Computed values

At the DFT-HSE06 level, F on O's site next to Si on Hf's site in HfO2 (Pca21) (charge 0, spin 1/2, on the O site with 3 Hf at a mean 2.10 Å, about C1 symmetry, nucleus: O with 1 Si at 1.69 Å and 2 Hf at 2.17 to 2.34 Å, 1.69 Å from the atom with the most spin) (remark: this charge is never the stable one; the electron may be partly the host's own) shows a principal ¹⁷O hyperfine value (smallest in size) of -68.8 MHz, a principal ¹⁷O hyperfine value (middle in size) of -69.6 MHz, a principal ¹⁷O hyperfine value (largest in size) of -103 MHz and a core-polarization part of the isotropic ¹⁷O hyperfine coupling of 7.53 MHz.

At the PBEsol ΔSCF on r2SCAN+rVV10 geometries level, a surface Ti atom (bonded to H and 5 N; 0.1 Å above the adsorbate-free surface's top heavy atom) beside the adsorbed product of the step BH3 → BH2* + H* on bare TiN(100) (coverage 0.86 per nm²) (remark: its lab check passed, but had no case like this; its calibration, in a metal, may not carry over; the product may have lower forms) shows a core-level Ti 2p3/2 binding energy (from the Fermi level, calibrated to one measured line) of 454.84 eV.

At the PBEsol on HSE06 geometries level, the complex formed by a C-on-Si antisite defect and vanadium substituting for Si in 4H-SiC (P6$_{3}$mc, No. 186) (4H polytype, charge -1, spin 1, on the quasi-cubic site of Si and the quasi-cubic site of Si, about C1 symmetry, nucleus: Si with 4 C at 1.88 to 1.92 Å, 3.03 Å from the atom with the most spin) (remark: the isotropic part lacks core polarization) shows an isotropic ²⁹Si hyperfine coupling a of -19.7 MHz and an axial ²⁹Si hyperfine coupling b (A∥ = a + 2b) of -0.70 MHz.

At the DFT-r2SCAN level, InN in the P63mc structure containing 8.9×10²⁰ sulfur impurities per cubic centimeter on 2.78% of the nitrogen lattice positions (regularly spaced neutral dopants, constrained to the pristine r2SCAN cell) (remark: the same calculation in HSE06 missed its lab check) shows a change from spin-orbit coupling in the optical effective mass (undoped host with as many electrons in rigid bands) of 0.0 %.